Computed values

At the PBEsol level, orthorhombic NbO₄V in #65 (at 8 GPa) shows a first-shell V bond distance (max.) of 1.941 Å and a relative volume variation of -3.193 %.
At the PBEsol level, cubic Cu₂O₄Si in #227 shows a cell volume per atom of 9 Å^3/atom.
At the PBE0@PBE level, monoclinic magnesium metasilicate in #12 (+3% biaxial strain in the (100) plane, other dimensions held) shows a theoretical Eg^dir of 7.195 eV. As measured, unstrained MgSiO3 (enstatite, Pbca) has a band gap of 8.8 eV (300 K, normal-incidence specular reflectance).
At the MACE-MPA-0 (machine-learned potential) level, monoclinic AlBiO₆Sc₂ in #8 shows a ΔHf of -2.8 eV atom⁻¹.
According to HSE06@PBE, monoclinic GeIn₂O₇Si in #8 (+1.6% biaxial strain in the (001) plane) has a theoretical Eg^dir of 4.105 eV.
At the WC level, tetragonal CaSe₄Sn₂Zn in #99 shows a theoretical E_gap of 0.0 eV.
At the PBE+rVV10L level, Zr2Cr2WRe in C2/m (remark: doubtful: it includes the strain energy of another functional's geometry) shows a ΔHf of -0.2 eV atom⁻¹.
At the PBE level, rhombohedral Co₃Li₄MnO₈ in #166 shows a largest local magnetic moment (spin contribution) of 1.975 μ_B.
At the PBE level, rhombohedral BiLi₂NbO₆ in #146 (remark: doubtful: it includes the strain energy of another functional's geometry) shows a ΔHf of -1.8 eV atom⁻¹.
At the r2SCAN level, MnOsSn in P63/mmc shows a magnetic moment of 1.2 μB/atom.
At the PBE+D3(BJ) level, monoclinic Mo₂Nb₂Se₅Te₃ in #6 (+1.6% uniaxial strain along [001]) shows a lattice parameter a of 5.928 Å, a b lattice parameter of 3.413 Å, a unit-cell parameter c of 13.23 Å, a crystallographic density Dx of 7.165 g/cm³, an average nearest-neighbor distance of 2.609 Å and a shortest Mo–neighbor distance in the first coordination shell of 2.541 Å.
According to PBEsol, monoclinic GeO₆Si₂ in #5 (+1.6% biaxial strain in the (001) plane) has a me* of 0.54 m0.